Simulation summary

hexagonal Na2AgAuTe2 (sodium silver gold telluride) (space group #187); r2SCAN meta-GGA; average DOS within approximately ±0.4 eV of the Fermi level: 0.036 states/eV per atom